Task: estimate the r²SCAN result for one excess Cl atom in PdSi (palladium monosilicide) in Pnma, No. 62 (having taken the site of one Si, which it pushed off).
Answer: distance from the Cl defect atom to the nearest Si site of the perfect lattice 0.35 Å